First-principles data

Q: What does ωB97M-V/SMD//B3LYP-D4 give for the aqueous SiF$_3$-SnH$_3$ + OH⁻ reaction (Si–Sn cleavage, SiGeSn cluster model) (extra explicit waters: 3, etchant: 1 M, mechanism: associative) (remark: this method missed its lab check)?
A: The ΔE$_{el}$(TS4, H transfer) vs. separated reactants is -133.0 kJ mol⁻¹, the electronic energy of the fourth intermediate relative to the separated reactants (with the bond broken and a new group on the center) is -149.4 kJ/mol, the electronic energy of the fifth transition state relative to the separated reactants (H transfer) is -129.9 kJ/mol and the electronic energy of the post-reactive complex measured from the reactants at infinite separation is -229.7 kJ mol⁻¹.